[MACE-MPA-0 (machine-learned potential)] tetragonal Al2CuTi (No. 123) (remark: doubtful: it relaxed to a cell whose proportions differ from the given one's by over 8%): lowest optical phonon at the zone centre (negative if imaginary) = 124.3 cm⁻¹
[PET-OMat-S (machine-learned potential)] hexagonal MnMg6As2 (No. 189), ε_[0001] = -1.5%, uniaxial: volume = 20 Å³/atom
[N12] Zr3SnN (Cmcm): formation energy = -1.1 eV/atom
[PBEsol+SOC] tetragonal RhCo4 (No. 87), pressure: 16 GPa: net magnetic moment = 1.3 μB/atom
[RPA@r²SCAN] cubic PtNb (No. 221): energy relative to the Pmma structure = 375.9 meV/atom
[PBEsol+SOC] cubic Al4CuCoO8 (No. 216): largest spin moment on one atom = 2.672 μB, largest orbital moment on one atom, in size = 0.156 μB
[DFT-r2SCAN] rhombohedral PdMoGe2Si2 (No. 166): formation energy = 0.1 eV/atom
[PBEsol+D4] C2H2N2O (Pnma), at 3 GPa: theoretical smallest direct gap = 3.534 eV
[DFT-PBEsol] trigonal Ni2Co5Si2Ge2 (No. 156): volume = 11 Å³/atom
[r²SCAN0] triclinic C15H10O2 (No. 2), pressure: 4.5 GPa: theoretical band gap = 2.8 eV
[DFT-HSE06] 87R-silicon carbide (No. 160), biaxial ε∥ = +2.4%, (11-20) plane: lattice constant a = 3.124 Å, lattice constant c = 223.9 Å, density = 3.109 g/cm³, mean distance to the nearest neighbour = 1.897 Å, shortest distance from C to its first shell of neighbours = 1.896 Å, longest distance from C to its first shell of neighbours = 1.930 Å; vs experiment: unstrained SiC (6H, P63mc): density = 3210 kg/m³ (300 K); unstrained SiC (87R, R3m): a = 3.073, c = 218.657 Å (hexagonal axes)
[rVV10] ZrSPo (Pnma), +3% uniaxial strain along [100]: volume = 29 Å³/atom